Calculations on tetragonal Fe7Ir in #123 with r²SCAN yield an unscreened free-carrier plasma energy ħω_p of 5.15 eV, a smallest eigenvalue of the unscreened plasma frequency tensor of 5.06 eV, a lowest plasmon energy ħω_pl of 16.13 eV, a −ε1/ε2 at 633 nm of 0.10, a solar absorptance of an opaque sample of 39 % and a visible light transmission (VLT) through a 10 nm film of 22 %.

Calculations on monoclinic Y3PtGa3 in #12 with r²SCAN yield a reflectivity for light of wavelength 450 nm of 39 %, a reflectivity for light of wavelength 550 nm of 46 %, a reflectivity for light of wavelength 633 nm of 49 % and a reflectivity for light of wavelength 650 nm of 50 %.